First-principles data

| Crystal | Space group | Case | Method | Surface energy [J/m2] |
|---|---|---|---|---|
| Ag4Al | I4/m | (101) surface, 10.2 Å film | MACE-MPA-0 (machine-learned potential) | 0.93 |